{"formula": "amorphous oxide of In and Ga in the atomic ratio 1:1", "case": "O atom (bonded to 1 In and 2 Ga at 1.83 to 2.16 Å), quenched sample no. 4, free of defects", "xc": "LAK on r²SCAN geometries", "remark": "such values missed their lab check; a learned potential made the glass", "electric quadrupole coupling constant C_Q of the O-17 nucleus [MHz]": 5.48}
{"formula": "gas-phase dissociation InCl3(NHMe2)⁻ → InCl2(NHMe2)⁻ + Cl", "xc": "ωB97M-V//ωB97X-D3(BJ)", "remark": "not checked against measurements", "ΔE of dissociation at 0 K [eV]": 2.80}
{"formula": "initially unpassivated ruthenium (0001) surface with nitrogen adsorbed to an areal density of 7.9 atoms/nm²", "case": "cell area 0.76 nm²", "xc": "r²SCAN+rVV10", "broken back-bond count per simulation cell": 0.0}
{"formula": "HfSi", "sg": "Pnma", "case": "Si excess of 0.2 at.%", "xc": "PBEsol + transition-state theory with r²SCAN vibrations", "remark": "the same calculation in r2SCAN missed its lab check on diffusion in compounds; a lower path may exist", "-d ln D/d(1/kBT) at 300 °C, D being the net-transport (not tracer) diffusivity of Hf along b [eV]": 3.50, "base-10 logarithm of the net-transport diffusion coefficient of hafnium along [010], as distinct from its tracer value, in cm²/s at 100 °C": -52.7, "base-10 logarithm of the net-transport diffusion coefficient of hafnium along [010], as distinct from its tracer value, in cm²/s at 300 °C": -36.3, "base-10 logarithm of the net-transport diffusion coefficient of hafnium along [010], as distinct from its tracer value, in cm²/s at 400 °C": -31.7}
{"formula": "MgCp2 adsorbed on bare Pt(111)", "case": "coverage 0.94 per nm², intact", "xc": "vdW-DF2", "remark": "the same calculation in r2SCAN+rVV10 missed its lab check; partly dissociated, with a bond stretched by over 18%", "binding energy to the surface (negative if bound) [eV]": -1.59}
{"formula": "an isolated pair of neutral F and V atoms", "case": "lowest electronic state found, relative to the separate atoms", "xc": "scalar-relativistic Hartree-Fock", "remark": "not checked against measurements", "interaction energy at a separation of 0.125 Å [eV]": 10257.6, "interaction energy at a separation of 0.15 Å [eV]": 7475.5, "interaction energy at a separation of 0.2 Å [eV]": 4293.0, "interaction energy at a separation of 0.25 Å [eV]": 2666.3, "interaction energy at a separation of 0.3 Å [eV]": 1771.8, "interaction energy at a separation of 0.35 Å [eV]": 1245.0}
{"formula": "one Ga atom on a free-standing octahedral (1T) HfS2 monolayer missing one S atom from its upper face", "case": "at the saddle point for penetration through the sheet", "xc": "r²SCAN+rVV10", "remark": "the spin state depends on the k-mesh", "atomic moment of gallium by Hirshfeld analysis [μ_B]": 0.01, "N↑ − N↓ [μ_B]": 1}
{"formula": "amorphous HfO2 with 6.7 OH per nm²", "case": "reaction [C4H9S]* + Hf(NEtMe)4 → NEtMe* + [C4H9S]Hf(NEtMe)3 (Hf(NEtMe)4 = tetrakis(ethylmethylamido)hafnium) at a full inhibitor layer of butanethiol (bound by BuSH + OH* → C4H9S* + H2O; 3.3 per nm²), less one molecule per cell,, 1.19 nm² cell", "xc": "r²SCAN+rVV10", "remark": "an unconfirmed saddle; one patch of a glass that a learned potential made", "shorter forming-or-breaking Hf-S distance at the TS [Å]": 2.65, "longer active Hf-S distance in the transition state [Å]": 3.56, "shorter forming-or-breaking N-Hf distance at the TS [Å]": 2.13, "longer active N-Hf distance in the transition state [Å]": 3.41}
{"formula": "[Fe(H2O)6]²⁺ + NH2OH ⇌ [Fe(NH2OH)(H2O)5]²⁺ + H2O in water", "case": "ligand, in any protonation state: hydroxylamine", "xc": "r²SCAN-D4/SMD//B3LYP-D4 with no outer waters", "remark": "the same calculation in ωB97M-V/SMD missed its lab check; the method's mean absolute error on like measurements is 8.8 log units", "log10 of the complex formation constant at 25 °C": 2.5}
{"formula": "a 4-layer stack of MoS2 in AbA CaC AcA CaC stacking", "case": "sites lettered from the bottom, anions in capitals", "xc": "rev-vdW-DF2", "remark": "not checked against measurements", "interlayer gap d between layers 1 and 2 from the bottom, measured between facing atomic planes [Å]": 3.019, "interlayer gap d between layers 2 and 3 from the bottom, measured between facing atomic planes [Å]": 3.040, "interlayer gap d between layers 3 and 4 from the bottom, measured between facing atomic planes [Å]": 3.041}
{"formula": "Ge-I", "case": "zinc interstitial defect, M_tot = 0 μ_B at q = +2, M_tot = 1 μ_B at q = +1", "xc": "hybrid DFT (HSE06)", "remark": "such energies were too low in their lab check", "vertical photoluminescence energy for electron capture at charge +2 [eV]": 0.69, "vertical optical ionization energy, electron to the conduction band, initial charge state +1 [eV]": 0.72, "vertical luminescence energy for valence-band hole capture, initial defect charge +1 [eV]": 0.07, "vertical excitation energy from the VBM to the defect level, initial charge state +2 [eV]": 0.10}
{"formula": "WO3", "sg": "P21/c", "case": "germanium at the tungsten position, chemical potentials referenced to the elemental phases", "xc": "rev-vdW-DF2 with HSE06 band edges", "remark": "not checked against measurements", "formation energy with the Fermi level at midgap [eV]": 5.86, "most stable charge state with the Fermi level at midgap [e]": -2}
{"formula": "initially bare NiSi(010), in the setting Pnma, whose b is the shortest axis, after adsorbing 7.1 Br per nm²", "case": "reaction 1/2 Br2(g) → Br(surface), 1.13 nm² cell", "xc": "RPBE//r²SCAN+rVV10", "remark": "not checked against measurements; a rebuilt layer, which a real surface needn't reach; the starting surface has a lower form", "average ΔE of reaction over the coverage range from zero to the present coverage [eV]": -1.17, "average reaction energy from 3.5 per nm² to this coverage [eV]": -0.82}
{"formula": "bare copper(111)", "case": "reaction Hf(NMe2)4 → C8H23HfN4* + H* (by C-H scission; Hf(NMe2)4 = tetrakis(dimethylamido)hafnium) at a full inhibitor layer of pivalic acid (bound by tBuCOOH → C5H9O2* + ½ H2; 3.4 per nm²), less one molecule per cell,, supercell area of 1.48 nm²", "xc": "r²SCAN+rVV10", "remark": "not checked against measurements; no path to this product was searched; the inhibitors move aside, over an unknown barrier", "ΔE_rxn (separated reactants → adsorbed products) [eV]": -1.55}
{"formula": "free pair of neutral boron and iron atoms", "case": "in the lowest electronic state located", "xc": "scalar-relativistic r²SCAN", "energy of the HOMO with the atoms 0.35 Å apart [eV]": -3.00, "energy of the HOMO with the atoms 0.4 Å apart [eV]": -2.98, "energy of the HOMO with the atoms 0.45 Å apart [eV]": -2.99, "energy of the HOMO with the atoms 0.5 Å apart [eV]": -3.02, "energy of the HOMO with the atoms 0.6 Å apart [eV]": -3.13, "energy of the HOMO with the atoms 0.7 Å apart [eV]": -3.35}
{"formula": "alpha-quartz SiO2", "sg": "P3221", "case": "rhenium at the silicon position, M_tot = 1 μ_B at q = +2, M_tot = 2 μ_B at q = +1", "xc": "hybrid DFT (HSE06)", "remark": "from an extrapolated curve; such barriers missed their lab check, and real ones can be far lower", "hole capture barrier Eb (classical, CCD, initial charge state q = +1) [eV]": 0.02}
{"formula": "Si-O hydrolysis aided by F⁻ (aqueous, SiO2 modeled as the cluster Si(OH)3-OSi(OH)3)", "case": "associative pathway, 3 additional explicit waters, etchant concentration 1 mol/L", "xc": "LC-ωPBE-D3(BJ)/SMD//B3LYP-D4", "remark": "this method missed its lab check; in ωB97M-V/SMD it lies below a neighboring minimum, so is no barrier from that side", "activation free energy ΔG‡ from the isolated reactants to TS1 at 25 °C (H transfer with formation of the Si-O bond) [kJ mol⁻¹]": 55.8}
{"formula": "dissociative electron ionisation of an isolated MoOCl molecule giving neutral MoO, Cl⁺ and 2 outgoing electrons", "xc": "B2GP-PLYP-D3(BJ)//ωB97X-D3(BJ)", "remark": "not checked against measurements", "Eth (thermochemical, 0 K) [eV]": 17.68}
{"formula": "beta-Si3N4", "case": "manganese at the silicon position, charge state -2, 5 unpaired electrons, free-carrier scattering neglected, defect concentration 1 × 10²⁰ cm⁻³, directionally averaged", "xc": "r²SCAN + T-matrix and Boltzmann transport", "remark": "this method missed its lab check on dopants that give free carriers; the defect's scattering is probably a little low; leaves out scattering by the defect's spin or reorientation; may not be converged in the phonon mesh; this method makes the pure crystal's conductivity far too high", "lattice thermal conductivity at 300 K with a boundary scattering length of 20 nm [W m⁻¹ K⁻¹]": 16.0, "lattice thermal conductivity at 300 K with a boundary scattering length of 100 nm [W m⁻¹ K⁻¹]": 27.7, "lattice thermal conductivity at 300 K with a boundary scattering length of 1000 nm [W m⁻¹ K⁻¹]": 44.4}
{"formula": "an O vacancy with added 2 F near the interface of amorphous HfO2 on amorphous InGa3Zn2O8", "case": "6.3 Å into the amorphous InGa3Zn2O8 from interface 1", "xc": "hybrid DFT (HSE06)", "remark": "one site in one model; a nearby site is lower; a lower state of another sort isn't counted; a lower structure may be missing; not checked against measurements", "Eb (positive = bound) vs. 2 isolated interstitial F atoms 5.4 Å into a-InGa3Zn2O8, EF at the VBM of a-InGa3Zn2O8 [eV]": -3.26, "energy gained by binding 2 separate interstitial F atoms from 5.4 Å into a-InGa3Zn2O8 (positive if bound), EF at the middle of the a-InGa3Zn2O8 band gap [eV]": 2.47}
{"formula": "the reaction chain-C6* → 2 CCC* on Al-terminated γ-TiAl(110)", "case": "chain-C6: a chain of bare carbon atoms", "xc": "optB88-vdW//rev-vdW-DF2", "remark": "the same calculation in rev-vdW-DF2 missed its lab check", "Ea from the adsorbed reactant [eV]": 1.36}
{"formula": "the aqueous cleavage of the Ge-Ge bond of Ge(GeH3)3-GeH3 (a cluster model of germanium) by OH⁻", "case": "3 further explicit waters, etchant at 1 mol/L, direct path with no adduct", "xc": "LC-ωPBE-D3(BJ)/SMD//B3LYP-D4", "remark": "this method missed its lab check; ωB97M-V's barriers for Ge and SiGe are far above those from measured etch rates", "free energy of activation ΔG_act (25 °C, max. rise from reactants or any prior minimum) [kJ mol⁻¹]": 132.0, "log10 k (Eyring, per bond, k in s⁻¹, 25 °C, 1 M etchant)": -10.3}
{"formula": "VBr2", "sg": "C2/m", "xc": "r²SCAN+rVV10//rev-vdW-DF2", "remark": "open d shells are described poorly without a U; only collinear orders in a small cell were searched", "total magnetic moment per formula unit [μ_B]": 0.00, "maximum local magnetic moment [μ_B]": 2.66}
{"formula": "transition state of oxygen in-diffusion at the Al–Ir-terminated IrAl(110) surface", "case": "the most weakly bound atom of an adsorbed layer of 9.8 O atoms/nm² (5 per cell), with the others left on the surface, between its most stable site up to 2.15 Å deep and that 2.15 to 4.3 Å deep", "xc": "rev-vdW-DF2", "remark": "the saddle leads to a state with a displaced host atom", "maximum host-atom displacement induced by all O atoms in the cell [Å]": 1.11, "lattice distortion energy of the host per cell, induced by all O atoms together [eV]": 3.90}